First-principles data

RPBE on rescaled PBEsol geometries gives an atomic N adsorbate on the (110)-oriented surface of ruthenium aluminide (RuAl) [Pm-3m, cubic] (N adsorbed in the middle of the terrace on unreconstructed vicinal (5 4 -1), binding to 2 terrace Ru, 10.9 Å wide terraces, one N every 10.3 Å along the [1-11] step direction) (remark: not checked against measurements) an E − E(most stable terrace site) of 0.03 eV. RPBE on rescaled PBEsol geometries predicts that adsorbed atomic F on the (110) surface of NiAl [Pm-3m] (unreconstructed, with the step along [1-11], on the vicinal (5 4 -1) surface with terraces 10.5 Å wide, one F per 9.9 Å of step, with F in the terrace's middle, bonded to 2 Al of the terrace) (remark: not checked against measurements) has an E − E(most stable terrace site) of 0.08 eV. r2SCAN+rVV10 on rescaled PBEsol geometries predicts that an atomic Si adsorbate on the (111)-oriented surface of copper (Cu) [Fm-3m, cubic] (A step (close-packed, square microfacet) on (557), unreconstructed, 12.4-Å-wide terraces, 1 Si/7.6 Å of step at the step, Si–Cu coordination 2 (foot) + 2 (edge) + 1 (terrace)) (remark: not checked against measurements) has an E − E(most stable terrace site) of -1.05 eV.